Calculated properties

Crystal & System & Method & ECN of Ta & Average bond distance of Ta to its bonded neighbors [Å] & ECN of Hf & Average bond distance of Hf to its bonded neighbors [Å] & ECN of Ca & Average bond distance of Ca to its bonded neighbors [Å] \\
\hline
monoclinic P21/c HfO₂ co-doped with Ca (6.25%) and Ta (12.5%) on the cation sublattice & fully relaxed, single Hf₂₆Ta₄Ca₂O₆₄ SQS & r²SCAN+rVV10 & 6.3 & 2.032 & 6.7 & 2.124 & 6.8 & 2.284 \\